Simulation summary

| formula | symmetry | case | theory | result |
|---|---|---|---|---|
| GdTaRu2 | Fm-3m | (110) surface, slab: large | RPBE | adsorption energy of atomic hydrogen at the GGA-RPBE level -0.79 eV; DFT-RPBE CO adsorption energy -1.999 eV; ΔE(*H) − ΔE(*CO) (GGA-RPBE) 1.21 eV |
| tetragonal Ga24 Nb7 Ti1(112) | P4/mmm | - | r²SCAN | E$_{surf}$ 1.55 J/m² |